Calculated properties

compound; case; functional; remark; result
5-atom Pd cluster on TiN(111) capped by 1 ML F occupying the N sites of the following layer; most stable isomer not lying flat on the surface; r2SCAN+rVV10; an idealized termination; "smallest Pd-Pd separation within the cluster 2.52 Å; shortest adsorbate–F(surface) distance 2.60 Å; cluster net charge from Bader analysis 0.36 e; Σm_Hirshfeld over the cluster atoms (spin only) 2.2 Bohr magnetons; E_adh (vs. isolated cluster at its as-adsorbed geometry, positive if bound) 1.04 eV"
a 3-atom Pd cluster on bare InP(110); lowest form found, including any reaction with the surface; r2SCAN+rVV10; it reacts with the surface, and a lower structure may well be missing; "smallest Pd-Pd separation within the cluster 2.66 Å; shortest adsorbate–P(surface) distance 2.32 Å; cluster net charge from Bader analysis -0.80 e; Σm_Hirshfeld over the cluster atoms (spin only) 0.0 Bohr magnetons; E_adh (vs. isolated cluster at its as-adsorbed geometry, positive if bound) 9.13 eV"
3-atom Pd cluster on H-covered Si(100)-(2×1), each dimer atom bearing one H; most stable structure found, including reactions with the surface; r2SCAN+rVV10; "an atom lies within the surface; it reacts with the surface, and a lower structure may well be missing"; "smallest Pd-Pd separation within the cluster 2.84 Å; shortest adsorbate–Si(surface) distance 2.35 Å; cluster net charge from Bader analysis -1.45 e; Σm_Hirshfeld over the cluster atoms (spin only) 0.0 Bohr magnetons; E_adh (vs. isolated cluster at its as-adsorbed geometry, positive if bound) 9.53 eV"
Pd_3 on a bare (110)-oriented rutile TiO2 substrate; lowest-energy 2D structure, lying flat; r2SCAN+rVV10; depends on the slab's thickness; "smallest Pd-Pd separation within the cluster 2.52 Å; shortest adsorbate–O(surface) distance 2.20 Å; cluster net charge from Bader analysis 0.42 e; Σm_Hirshfeld over the cluster atoms (spin only) 1.8 Bohr magnetons; E_adh (vs. isolated cluster at its as-adsorbed geometry, positive if bound) 3.90 eV"